DFT results

Ni11Ge2Te4 (space group P4mm) | r2SCAN + SOC | magnetic anisotropy energy density: -0.014 MJ/m³ | magnetic anisotropy energy (MAE): -0.0037 meV per magnetic atom